## oxygen vacancy near the a-SiO$_{2}$/a-InGaZnO$_{4}$ interface (model 2), z = 0.4 Å into amorphous SiO$_{2}$, with z = 0 at interface 1
r2SCAN results
remark: one site in one model; includes a wider rearrangement of the stack; the same calculation in HSE06 missed its lab check
defect level (+2/0) above E$_{V}$ of a-InGaZnO$_{4}$: 0.74 eV

## gallium dangling bond back-bonded to three nitrogen atoms near the interface of SiO$_{2}$ on polar GaN faces, 0.7 Å into the GaN from interface 1, the Ga face, (0001), of GaN against SiO2, total charge 0, reaction: Ga• + H2 → Ga-H + H
HISS results
remark: one path at one site in one model; the released atom ends up bonded, not free; more than one step, with one saddle converged; not checked against measurements
E$_{TS}$ − E$_{FS}$: 0.75 eV

## Al–Ce co-doped polar o-phase Hf$_{0.5}$Zr$_{0.5}$O$_{2}$ (Pca2_1) with Al on 12.5% and Ce on 6.25% of cation sites, compensated by vacancies on 3.12% of O sites, fully relaxed Hf$_{13}$Zr$_{13}$Al$_{4}$Ce$_{2}$O$_{62}$ supercell, one special quasi-random structure
PBEsol results
average clamped static dielectric constant: 28.3
low-frequency dielectric constant along [100], the long axis, at constant strain: 22.9
static dielectric tensor component ε$_{22}$ at constant strain: 27.0
ε$_{cc}$(0) at fixed strain, c being the polar axis: 35.0

## TaReSi (space group No. 46), r2SCAN-relaxed structure, c < a < b
r²SCAN with spin–orbit coupling results
ballistic-limit conductance per cross-sectional area, current crossing the (001) plane: 0.131 ×10¹⁵ S/m²
ballistic-limit conductance per cross-sectional area, current crossing the (100) plane: 0.171 ×10¹⁵ S/m²
ballistic-limit conductance per cross-sectional area, current crossing the (010) plane: 0.167 ×10¹⁵ S/m²
ballistic-limit conductance per cross-sectional area, current crossing the (110) plane: 0.173 ×10¹⁵ S/m²
ballistic-limit conductance per cross-sectional area, current crossing the (101) plane: 0.167 ×10¹⁵ S/m²
ballistic-limit conductance per cross-sectional area, current crossing the (011) plane: 0.152 ×10¹⁵ S/m²

## pristine RuAl (110) facet, Sn atom (bonded to 3 Cl, and to Ru of the surface) of intact adsorbed SnCl4, θ = 1.00 nm⁻²
PBEsol ΔSCF on r²SCAN+rVV10 geometries results
remark: not checked against measurements; partly dissociated, with a bond stretched by over 18%; at best metastable, as a reacted form is lower
XPS chemical shift of Sn 3d5/2 vs. Sn bonded to 4 Cl in SnCl$_{4}$(g) (adsorbate-free surface work function added): -4.21 eV

## In–O scission in In$_{2}$O$_{3}$ by NH$_{2}$OH(aq) (attacking atom: O, cluster model: In(OH)$_{2}$(H$_{2}$O)-OIn(OH)$_{2}$(H$_{2}$O)), 3 additional explicit water molecules, 1 M etchant, pathway in which the metal first binds the incoming group
r²SCAN-D4/SMD//B3LYP-D4 results
remark: this method missed its lab check; the change with temperature is unreliable; the metal has fewer neighbors than in many solids, so may react far more easily than its film; the metal may hold too few waters; ωB97M-V's barriers on metals are below measured ones; forms with a further bridge, which can be much lower, were left out
log10 of the pseudo-first-order Eyring rate constant per bond in s⁻¹ at 80 °C and 1 mol/L etchant: 5.9

## Ru monomer at an A step (square microfacet) on Ru(0001), with Ge at every third edge site
PBEsol results
remark: functionals disagree on its spin; the added element's arrangement is assumed
energy change on moving from the terrace to the foot of the step: -1.254 eV

## Cl-terminated Si$_{0.5}$Ge$_{0.5}$(100)-(2×1) (one Cl per dimer atom), Ge2H6 adsorbed, 1.22 nm² supercell
rev-vdW-DF2//r²SCAN+rVV10 results
remark: not checked against measurements; a lower, reacted state exists; one random arrangement of the alloy
non-dissociative adsorption energy (negative if bound): -0.23 eV

## (223)[1-10] symmetric tilt CSL boundary (Σ = 17) in B1-phase ZrN
r2SCAN results
r$_{max}$ of interstitial sites (site centre to nearest nucleus): 2.34 Å

## beryllium-doped TiO$_{2}$ anatase (1 Be in place of titanium and 1 vacant oxygen site in 16 formula units), lowest-energy configuration found, zero stress, space group P1, axes of the ideal anatase cell with a ≤ b
LDA results
remark: the same calculation in r2SCAN+rVV10 missed its lab check; the cell is polar, so this may be a frozen ferroelectric's response
a-axis soft-mode frequency: 233 cm-1
frequency of the b-polarised soft phonon: 258 cm-1
soft-mode wavenumber along c: 343 cm-1
soft-mode fraction of the ionic dielectric constant along a: 0.19
soft-mode fraction of the ionic dielectric tensor component ε$_{ion}$,bb: 0.10
soft-mode fraction of the ionic dielectric tensor component ε$_{ion}$,cc: 0.22

## gas-phase reaction SiMe3(OMe) + NH3 → SiMe2(NH2)(OMe) + CH4
r²SCAN-D4//PBE0-D3(BJ) results
remark: not checked against measurements; the barrier from the reactants' complex may be much higher
ΔH‡ (298 K), one step, relative to separated reactants: 184.6 kJ/mol

## surface reaction Ta(CH$_{3}$O)$_{3}$(NH$_{3}$)* → Ta(CH$_{3}$O)$_{3}$* + NH$_{3}$* on the N termination of ε-phase TaN(10-11)
r²SCAN+rVV10//rev-vdW-DF2 results
remark: the same calculation in rev-vdW-DF2 missed its lab check
intrinsic activation energy of the surface step, from the adsorbed reactant: 1.02 eV

## Zr$_{4}$Al$_{3}$ (space group No. 191), off-center substitutional C at the Al site
r²SCAN + defect scattering theory results
remark: not checked against measurements; another form has nearly the same energy
Δρ$_{0}$,avg/c in the dilute limit: 16.0 μΩ cm per at.%
dρ_0,a/dc (c → 0): 21.9 μΩ cm per at.%
specific residual resistivity along the c axis (dilute limit): 4.25 μΩ cm per at.%

## bare Cu(111), ordered monolayer of the phosphonic acid C6H7O3P (R-PO(OH)2 → RPO3* + H2, R = phenyl), 4.55 molecules per nm², 2 per cell
r²SCAN+rVV10 on rev-vdW-DF2 geometries results
remark: this kind of calculation missed its lab check; such changes were mostly too negative
ΔWF upon coating: -1.31 eV

## CH$_{3}$CH$_{2}$CH adsorbate on a Sc/Si-terminated ScSi(010) slab (bulk axes c < a < b)
rev-vdW-DF2 results
net adsorbate charge (Bader partitioning of the electron density): -1.34 e
work function shift on adsorption at 1 adsorbate per 1.16 nm²: -0.04 eV
highest harmonic vibrational frequency of the adsorbate: 2980 cm-1

## amorphous InGaZnO$_{4}$ with 6.9 OH/nm², aniline adsorbed, lateral cell area 1.16 nm², under 10 Pa of gas
transition-state theory on optB88-vdW//r²SCAN+rVV10 results
remark: not checked against measurements; one patch of a glass that a learned potential made; the slab has a lower form
log10 of the equilibrium fractional coverage of the molecular (non-dissociated) precursor state at 250 °C, ignoring its reactions: -4.1